First-principles data

| crystal | case | functional | remark | E(+1/0) − E$_{V}$, with E$_{V}$ of amorphous In$_{3}$GaZn$_{2}$O$_{8}$ [eV] |
|---|---|---|---|---|
| O vacancy in the vicinity of the a-In$_{3}$GaZn$_{2}$O$_{8}$/a-HfO$_{2}$ interface | d = 5.5 Å from interface 2 into a-In$_{3}$GaZn$_{2}$O$_{8}$, first shell 1 Ga / 1 In / 1 Zn | TASK | one site in one model; a metastable level in HSE06; the glass itself may hold the carrier; the same calculation in HSE06 missed its lab check | 1.57 |